Computed values

compound & space group & case & method & remark & result \\
\hline
non-crystalline In–Ga–Zn oxide with [In]:[Ga]:[Zn] = 2:1:1 & - & In atom (bonded to 5 O; to 6 O without the defect; 2.14 Å from the defect) at an O vacancy (charge 0; the missing O was bonded to 3 In and 1 Zn; nearest metals Zn at 1.8 Å, In at 1.9 Å, In at 2.1 Å, In at 2.2 Å and In at 3.6 Å) & DFT (r2SCAN) & not checked against measurements; a learned potential made the glass; includes a lasting rearrangement of the glass; with the core hole its sign may differ & initial-state chemical shift of the In 1s binding energy from its mean in the defect-free film 0.51 eV; initial-state ΔBE(In 1s) vs. the same atom without the defect 0.36 eV \\
Cu & Fm-3m & interstitial C, in the lowest form on its migration path & DFT (r2SCAN) & the same calculation in PBEsol missed its lab check & elastic dipole P, with P_ij = P δ_ij (positive for expansion of the host) 9.5 eV \\
bare Ru(0001) & - & band of the C-H stretch of CH3 bonded to N (the 3rd highest in wavenumber of 5 such; one mode per cell) at the reacting site after the step Hf(NMe2)4 → Hf(NMe2)3* + NMe2*, 1.0 nm² cell & DFT (PBEsol) & such values missed their lab check in r2SCAN+rVV10; the product may have lower forms & harmonic frequency 2751 cm-1 \\
amorphous SiO2 with 4.1 OH per nm² & - & reaction C11H19O2* + H2 → Hthd + H* at a full inhibitor layer of 2,2,6,6-tetramethyl-3,5-heptanedione (enol) (bound by Hthd + OH* → C11H19O2* + H2O; 1.4 per nm²), 1.45 nm² cell & optB88-vdW//r2SCAN+rVV10 & r2SCAN+rVV10 missed its lab check on layers' densities and losses; one patch of a glass that a learned potential made; the reference surface relaxed to a lower form; the slab has a lower form & activation energy from the adsorbed state 1.97 eV; transition-state level, with the zero of energy at the separated reactants 1.87 eV; reaction energy with the products still adsorbed, referenced to the separated reactants 0.58 eV; ΔE, separated reactants → separated products 1.79 eV; product desorption energy 1.21 eV \\
Cl on O's site in amorphous InGaZnO4 of low density (5.53 g/cm³) & - & at an O site originally bonded to Ga at 1.87 Å, In at 2.11 Å, In at 2.24 Å, In at 2.42 Å & DD-PBE0 & a learned potential made the glass; not checked against measurements; one site in one model; includes a lasting rearrangement of the glass & E_c − ε(+/-) -0.09 eV \\
F substituting for one Rh atom 0.7 Å beneath the stepped Rh(211) surface & - & relaxed F position: off-site & rev-vdW-DF2 & this method missed its lab check on pure metals; metastable, as the impurity lies lower away from the site & F_Rh defect formation energy with chemical potentials fixed by gas-phase HF minus ½ H₂ for F and the elemental solid for Rh 1.28 eV; solute segregation energy (zero at the corresponding site 4.5 Å deep, negative where this site is more stable) -2.39 eV \\
hafnium oxide (HfO₂) & No. 29 & hafnium–oxygen divacancy (V_{Hf}–V_{O}), charge -1, spin 1/2, on the O site with 3 Hf at a mean 2.10 Å, about C1 symmetry, nucleus: Hf with 8 O at 2.05 to 2.71 Å, 2.71 Å from the atom with the most spin & r2SCAN on HSE06 geometries & this charge is never the stable one; the electron may be partly the host's own; the isotropic part lacks core polarization & A_iso(¹⁷⁷Hf) -7.31 MHz; ¹⁷⁷Hf anisotropic hyperfine parameter b (A∥ = a + 2b) -0.35 MHz \\
amorphous ternary oxide containing indium and gallium in a mole ratio of 2 to 1 & - & O atom (bonded to 4 In; 3.32 Å from the defect) at an O vacancy holding one H (charge -1; as H on metal; the missing O was bonded to 2 In and 1 Ga; nearest metals In at 1.8 Å, In at 2.2 Å, Ga at 2.9 Å, Ga at 3.2 Å and Ga at 3.2 Å) & HSE06 on r2SCAN geometries & such values missed their lab check; a learned potential made the glass; it may ionize in a larger cell; metals trap two of the electrons, and in HSE06 such forms are almost never as stable as charge +1 & ¹⁷O quadrupole coupling constant (C_Q) -2.02 MHz \\
gaseous In(NEtMe)3 & - & name: tris(ethylmethylamido)indium & binary-encounter-Bethe (BEB) theory on Hartree-Fock orbitals with an ωB97M-V threshold & not checked against measurements & total electron ionization (EI) cross-section maximum 34.8 Å²; incident electron energy at maximum ionization cross section 77 eV \\
HfZrO4 & Cmmm & F on O's site, on the 4g site with 1 Hf + 2 Zr neighbours at a mean 2.10 Å & DFT (r2SCAN) & - & minimum F–Hf interatomic distance in charge state 0 2.18 Å; magnitude of the F displacement from its lattice site for defect charge 0 0.05 Å \\
reaction MoH2(EtCp)2* → MoH2(EtCp)* + (EtCp)* on Mo(110) & - & - & r2SCAN+rVV10//rev-vdW-DF2 & this method puts whole depositions too far uphill & reaction energy E_rxn, non-interacting separate adsorbates -0.45 eV \\
surface reaction CH₂CH(CH₂)O_ads → CH₂CH(CH)O_ads + H_ads on single-crystal Ir(111) & - & - & harmonic transition-state theory on rev-vdW-DF2 & this method missed its lab check on barriers & log10(k_f/s⁻¹) at 200 °C 5.5; log10(k_f/s⁻¹) at 300 °C 6.8; log10(k_f/s⁻¹) at 400 °C 7.8; log10 of the reverse rate constant in s⁻¹ at 300 °C, per site at unit coverages 9.4 \\
an O vacancy with added 2 F near the interface of amorphous HfO2 on amorphous InGa3Zn2O8 & - & 0.1 Å into the amorphous HfO2 from interface 2 & hybrid DFT (HSE06) & one site in one model; a metastable level; includes a wider rearrangement of the stack; this method missed its lab check & +2/+1 trap level above the valence band edge of amorphous InGa₃Zn₂O₈ 1.30 eV; +1/0 trap level above the valence band edge of amorphous InGa₃Zn₂O₈ 1.03 eV \\
(101̄0)-plane 180° domain wall of wz-Al₀.₉₁₇La₀.₀₈₃N & - & IDB* (zigzag) domain wall, one random supercell of 216 sites, no configurational averaging & r2SCAN+rVV10 & not checked against measurements & domain wall energy 167 mJ/m²; mean domain-wall motion barrier (rigid planar wall, one step) 562 mJ/m² \\
electron-induced dipolar dissociation of gaseous SiHFBrI into Br⁻ and SiHFI⁺ & - & - & r2SCAN-D4//ωB97X-D3(BJ) & not checked against measurements & reaction threshold energy from thermochemistry at 0 K 8.45 eV \\
4H-silicon carbide & - & B–O complex (B_{C}–O_{C}), 4H polytype, charge 0, spin 1/2, on the hexagonal site of C and the quasi-cubic site of C, about Cs symmetry, nucleus: Si with 3 C at 1.86 to 1.87 Å, with the most spin & PBEsol on HSE06 geometries & - & net unpaired spin inside the atomic Voronoi polyhedron 0.369 electrons \\
diamond cubic silicon & - & C–H complex (Cᵢ–Hᵢ), charge +1, Cs symmetry, local vibrational mode: the 3rd highest of 7, a bend or wag of H across its bond to C & DFT (r2SCAN) & - & Δω_harm (¹²C→¹³C at defect C) -3.6 cm-1 \\
pristine NiAl (110) facet & - & surface Al atom (bonded to 6 Ni and Al, and to N of the adsorbate; 0.3 Å above the adsorbate-free surface's top heavy atom; one of 2 alike) beside intact adsorbed Sn(NMe2)4, surface coverage 1.08 nm⁻² & RPBE ΔSCF on r2SCAN+rVV10 geometries & its lab check passed, but had no case like this; partly dissociated, with a bond stretched by over 18%; its calibration, in a metal, may not carry over & Al 2p3/2 XPS peak position on a Fermi-referenced binding-energy scale calibrated with one measured line 72.70 eV \\
alpha-silicon nitride & - & P substituting for N (P_{N}), 6c site, 3-fold coordinated by silicon, average site–Si distance 1.73 Å & DD-RSH-CAM & - & ε(2+/+) − E_v 1.24 eV; E_c − ε(2+/+) 6.01 eV; ε(+/0) − E_v 1.63 eV; E_c − ε(+/0) 5.62 eV; ε(0/2-) − E_v 5.68 eV; E_c − ε(0/2-) 1.58 eV \\
solid Co(iPr-amd)2 & - & molecular crystal in C2/c with Z = 2 in the primitive cell, ordered approximant of a disordered structure & rev-vdW-DF2 & this method missed its lab check on differences between like compounds; melting and decomposition are ignored; this method overstates metal-organics' vapor pressures, on average over tenfold; this functional's sublimation energies depend on the pseudopotentials & log10 of the vapor pressure in Pa at 25 °C -1.2; log10 of the vapor pressure in Pa at 75 °C 1.8; log10 of the vapor pressure in Pa at 125 °C 4.0; sublimation point at 1 Torr 355 K \\
lanthanum platinum silicide LaPt₂Si₂ & No. 129 & at the r2SCAN equilibrium geometry & DFT (r2SCAN) & - & a-axis ρ₀λ figure of merit in the constant-mean-free-path approximation 9.89 ×10⁻¹⁶ Ω m²; ρ₀λ product along c (constant mean free path approximation) 37.1 ×10⁻¹⁶ Ω m²; resistivity scaling figure of merit ρλ (constant-λ approximation, from orientation-averaged σ) 13.1 ×10⁻¹⁶ Ω m² \\
rock-salt yttrium antimonide & - & - & PBEsol + Boltzmann transport with electron-phonon scattering & the same calculation in r2SCAN missed its lab check on Hall coefficients for a constant mean free path; without dispersion, so weakly bound layers or chains may lie too far apart & normal Hall coefficient at 295 K (low field, negative for n-type conduction) 6.01 ×10⁻¹⁰ m³/C; μ_Hall (T = 295 K, e-ph scattering only) 33 cm²/Vs \\
amorphous In-Ga-Zn oxide (In:Ga:Zn = 5:1:3) & - & O atom (bonded to 4 In; 3.46 Å from the defect) at interstitial H (charge -1; as a hydroxyl; nearest metals Zn at 2.4 Å, Zn at 2.4 Å, In at 2.7 Å, In at 2.7 Å and Ga at 2.7 Å) & DFT (r2SCAN) & such values missed their lab check; a learned potential made the glass; it may ionize in a larger cell; metals trap two of the electrons, and in HSE06 such forms are almost never as stable as charge +1 & ¹⁷O quadrupole coupling constant (C_Q) 2.81 MHz; quadrupole asymmetry parameter η 0.72 \\
AlMe3 adsorbed on chlorinated α-Al2O3(0001), with 5.1 terminal Cl and 5.1 bridging OH per nm² & - & intact molecule, surface coverage 0.73 nm^-2 & HSE06-D3//r2SCAN+rVV10 & not checked against measurements; at best metastable, as a reacted form is lower in r2SCAN+rVV10 & adsorption energy relative to half a TMA dimer in the gas phase -0.08 eV \\